When O′3-type Co2Na3SbO6 is calculated with r2SCAN+U+rVV10 (remark: the magnetic order is undecided), the total magnetic moment per atom is 0.50 μB/atom.

When Ga5RuMn4 [No. 123] is calculated with r²SCAN, the calculated E_gap is 0.00 eV.

We ran HSEsol, of the electrons alone, at long wavelengths on Pb2TeBr2 [No. 12] and found that its birefringence Δn is 0.634 and its n is 2.601.

We ran r²SCAN on Ni2ScGe [No. 194] and found that its total magnetic moment per atom is 0.00 μB/atom.

We ran r²SCAN on LuYO2(O2) [Cm] and found that its rigidity modulus is 69 GPa and its Young modulus is 181 GPa.

When a (010)-oriented Ag4BaTe3 surface [No. 63] is calculated with r2SCAN+rVV10, the surface energy γ is 0.36 J m-2.

When MgCu2GeTe4 [No. 121] is calculated with r2SCAN+rVV10, the V/N is 28.0 A^3/atom.

We ran r²SCAN on Ni2Si (dinickel silicide) [No. 139] and found that its calculated E_gap is 0.00 eV. Experimentally, Ni2Si (Pnma) has a band gap of 0 eV (metallic, no gap).